Within DD-r2SCANH, magnesium aluminate in C2/m, No. 12 is found to have an E_g^dir − E_g (DD-r2SCANH) of 0.07 eV. Within DD-r2SCANH with spin-orbit coupling, needle-like strontium hafnium selenide in Pnma, No. 62 is found to have an E_g^dir − E_g (DD-r2SCANH) of 0.00 eV. Within DD-r2SCANH with spin-orbit coupling, ZnAl2Se4 in P-42c is found to have an E_g^dir − E_g (DD-r2SCANH) of 0.31 eV. Within DD-r2SCANH with spin-orbit coupling, germanium disulfide in C2/c, No. 15 is found to have an E_g^dir − E_g (DD-r2SCANH) of 0.20 eV. Within DD-r2SCANH, Si3B3P3H16 in I212121, No. 24 is found to have an E_g^dir − E_g (DD-r2SCANH) of 0.03 eV. post-aragonite calcium carbonate was studied in DD-r2SCANH, where its E_g^dir − E_g (DD-r2SCANH) equals 0.13 eV. HfZr3O8 in P-1 was studied in DD-r2SCANH with spin-orbit coupling, where its E_g^dir − E_g (DD-r2SCANH) equals 0.06 eV. Within DD-r2SCANH with spin-orbit coupling, NaTlBr4 in P212121, No. 19 is found to have an E_g^dir − E_g (DD-r2SCANH) of 0.00 eV. phosphorus oxynitride in P-6, No. 174 was studied in DD-r2SCANH, where its E_g^dir − E_g (DD-r2SCANH) equals 0.20 eV.